Formula, Space group, Case, Theory, Remark, Result
SiCl2I adsorbed on Si-terminated ZrSi2(021) (axes c < a < b), -, -, RPBE//rev-vdW-DF2, the same calculation in rev-vdW-DF2 missed its lab check, "formation energy relative to HCl(g), SiH₄(g), HI(g) and H₂(g) -2.23 eV"
"MeNH2 adsorbed on Si(100)-(2×1), with one H on each dimer atom", -, "coverage 0.85 per nm², intact", r2SCAN+rVV10, -, "q_ads (Bader, net) 0.01 e; vacuum-level change caused by the adsorbate -0.43 eV"
"HfO₂:Mg (Pca2₁, 3.12% cation-site substitution, 1.56% of O sites vacant for charge balance)", -, "lattice-matched to the polar phase's (001) plane under -1% biaxial strain, own minimum-energy orientation, cation disorder from a single Hf₃₁MgO₆₃ SQS", LDA, not checked against measurements, shortest lattice parameter of the pseudocubic cell 4.925 Å; bpc (apc ≤ bpc ≤ cpc) 5.043 Å; longest edge of the pseudocubic cell 5.122 Å
nitrogen substituting for oxygen in amorphous indium gallium oxide with In:Ga = 3:1, -, "original O-site coordination: 1 Ga + 3 In at 1.91, 2.20, 2.21 and 2.33 Å, respectively", r²SCAN, "a learned potential made the glass; not checked against measurements, and a related check on crystals missed; the RPA puts such levels lower in energy; one site in one model", (+1/-1) CTL below the CBM 0.60 eV
corundum (aluminum oxide), -, "C_{Al}–Zn_{Al}, charge 0, atom: O with 1 C at 1.28 Å, 1 Zn at 2.06 Å and 1 Al at 2.20 Å, 1.3 Å from the defect", PBEsol ΔSCF on r2SCAN geometries, such values missed their lab check, O 1s core-level shift (CLS) referenced to the ideal bulk crystal 2.06 eV
W in place of one Al atom in the top plane of the Al-terminated θ-CuAl2(001) surface, -, -, BEEF-vdW on rescaled rev-vdW-DF2 geometries, the same calculation in rev-vdW-DF2 missed its lab check on pure metals, substitutional energy of W at the Al site (μ_W and μ_Al from the pure solids) 1.68 eV; segregation energy relative to the equivalent site 4.7 Å below the surface (negative if this site is favored) 0.49 eV
α-cristobalite SiO2(101) with 4.9 single silanols per nm², -, "reaction O-H* + SiH3(NSi2H6) → O-SiH2(NSi2H6)* + H2 (first ligand exchange), 1.63 nm² cell", r2SCAN+rVV10, -, "highest occupied orbital energy E_HOMO of the reacted slab (vacuum level at zero, any gaseous product desorbed) -7.03 eV; E_LUMO of the reacted slab vs. vacuum (any gas-phase product removed) -1.47 eV; outward dipole moment change Δμ per cell after the reaction step, relative to the surface before it, excluding any gas-phase product 0.10 e Å"
the reaction CH3C(CH2)(CH3)NH2* + O* → CH3C(CH)(CH3)NH2* + OH* on Mo(110), -, -, harmonic transition-state theory on r2SCAN+rVV10//rev-vdW-DF2, the same calculation in rev-vdW-DF2 missed its lab check on barriers, "log10(kf/s⁻¹) at 200 °C, per site at unit coverages -0.5; log10(kf/s⁻¹) at 300 °C, per site at unit coverages 1.9; log10(kf/s⁻¹) at 400 °C, per site at unit coverages 3.6; log10 of the reverse rate constant in s⁻¹ at 300 °C, per site at unit coverages 5.6"
In-Ga-O in the amorphous phase (In:Ga at. ratio 1:5), -, "Ga atom (neighbours O at 1.83, 1.86, 2.02 and 2.10 Å; nearest metal Ga at 2.97 Å; 3.67 Å from the defect) at an O vacancy (charge +1; the missing O was bonded to 3 Ga; nearest metals Ga at 1.8 Å, Ga at 1.8 Å, Ga at 2.0 Å, Ga at 3.3 Å and Ga at 3.5 Å)", LAK on r2SCAN geometries, not checked against measurements; a learned potential made the glass; the isotropic part lacks core polarization; this form is never the stable one in HSE06, isotropic average Tr(A)/3 of the ⁶⁹Ga hyperfine tensor 178 MHz; smallest-magnitude principal value of the ⁶⁹Ga hyperfine tensor 173 MHz; ⁶⁹Ga hyperfine tensor eigenvalue of second-largest magnitude 173 MHz; ⁶⁹Ga hyperfine principal value (largest in magnitude) 189 MHz
2H-WSe2, P63/mmc, interstitial As, r2SCAN+rVV10 with HSE06 band edges, a lower state may be missing; a further charge may be stable, lowest stable charge state -1 e
"N₂H₄/Ru(0001), clean surface", -, "molecular adsorption, coverage 0.99 nm⁻²", r2SCAN+rVV10, -, "shortest interfacial N-Ru bond, adsorbate N to substrate Ru 2.19 Å; largest change in d(N–N) from the free to the adsorbed molecule 0.035 Å; maximum change in N–H bond length upon adsorption 0.008 Å"
an O vacancy with added N near the interface of amorphous Al2O3 on amorphous InGa3Zn2O8, -, 0.3 Å into the amorphous InGa3Zn2O8 from interface 1, HSE06, one site in one model; the glass itself may hold the carrier; includes a wider rearrangement of the stack; this method missed its lab check, (+2/0) charge transition level above the VBM of amorphous InGa₃Zn₂O₈ 2.30 eV